We ran r²SCAN on r²SCAN+rVV10 geometries on an O atom (in CH3O3S; bonded to S; one of 2 alike) of the adsorbed product of the step OH* + MeSO3H → O3SMe* + H2O on a-SiO2 functionalized with OH at 4.1 groups/nm² (adsorption density 0.69 nm⁻²) (remark: one small patch, and a learned potential made the glass; the surface is metastable, as it has a lower form; the product may have lower forms) and found that its atoms-in-molecules (AIM) charge on O in the ground state is -1.32 e, its Bader charge on core-ionised O, counting the hole's positive charge is -0.73 e, its extra electrons in the adsorbate's Bader volumes with the core hole relative to the ground state (overestimate of charge transfer) is 0.09 and its max–min spread in initial-state O 1s chemical shifts among like atoms is 0.17 eV.
We ran r2SCAN meta-GGA on the (V_{O} + V_{O}) complex in alpha-Al2O3 [R-3c, #167] (charge +2, atom: O with 4 Al at 1.89 to 1.94 Å, 2.4 Å from the defect) (remark: the vacancy's electrons may be shared out unevenly) and found that its QTAIM atomic charge of O in the ground state is -1.70 e and its change in O Bader charge relative to the perfect crystal is -0.03 e.
When an O atom (in CHO2; bonded to C, and to Hf of the surface; one of 2 alike) of reacted HCOOH (split into CHO2 (on Hf) and H (on O)) on bare monoclinic HfO2(-111) (coverage 0.76 per nm²) is calculated with r²SCAN on r²SCAN+rVV10 geometries (remark: other products may be lower), the atoms-in-molecules (AIM) charge on O in the ground state is -1.25 e, the Bader charge on core-ionised O, counting the hole's positive charge is -0.72 e and the extra electrons in the adsorbate's Bader volumes with the core hole relative to the ground state (overestimate of charge transfer) is 0.21.